DFT results

LAK on r2SCAN geometries gives an O atom (bonded to 3 Ga; 3.96 Å from the defect) at an O vacancy (charge 0; the missing O was bonded to 1 In and 2 Zn; nearest metals Zn at 1.9 Å, In at 1.9 Å, Zn at 2.3 Å, Ga at 2.8 Å and Ga at 3.0 Å) in InGaZnO₄ (amorphous) (remark: such values missed their lab check; a learned potential made the glass) a ¹⁷O quadrupolar coupling constant C_Q of 4.91 MHz.